Simulation summary

[r2SCAN+rVV10] Si(110) slab with H atoms on the remaining surface sites, band of the antisymmetric deformation of GeH3 bonded to Si (2 modes per cell) at the reacting site after the step GeH4(g) → GeH3* + H* (at two bonded surface atoms (bare Si and bare Si)), 1.3 nm² surface cell (remark: not checked against measurements; this method's intensities are noisy on Si and Ge, and weak ones by twofold or more; the product may have lower forms): infrared intensity per cell for polarization perpendicular to the surface = 2.6 km/mol